At the rev-vdW-DF2 level, C2H4 adsorbed on W(110), with half a layer of O in threefold hollows (2×1) (coverage 0.88 per nm², intact) shows a minimum C-W distance between adsorbate C and surface W of 2.21 Å.